Simulation summary

According to r2SCAN meta-GGA, TiU$_2$Na$_3$N$_6$ (C2/m, No. 12) has a shear elastic modulus of 49.9 GPa, a Young's modulus E of 130 GPa, a Poisson ratio (ν) of 0.31, a crystal density of 6.93 g/cm^3, a K of 98.8 GPa and an A^U of 2.0.
According to r2SCAN+U, Fe$_2$Ca$_3$O$_6$ (I4/mmm, No. 139) has a ΔE$_{hull}$ of 43 meV per atom and a crystal density of 3.97 g/cm^3.
According to r2SCAN meta-GGA, Ir$_3$Rh$_3$Mn$_2$ (Pmmm, No. 47) has an average volume of manganese atoms by Bader partitioning of 9.3 Å³, an average volume of rhodium atoms by Bader partitioning of 14.3 Å³ and an average volume of iridium atoms by Bader partitioning of 16.3 Å³.
At the r2SCAN+U level, Y2NiPdO6 (C2/m) shows a DOS effective mass m$_d$* of the conduction band of 8.9 m0, an effective density of states in the conduction band at 300 K of 6.6e+20 cm^-3, an energy difference from the first conduction band to the next with the same spin of 0.08 eV, a m$_h$* of 2.4 m0, a DOS effective mass m*$_{DOS}$ (holes) of 2.4 m0 and a valence band effective density of states N$_v$ at 300 K of 9.1e+19 cm^-3.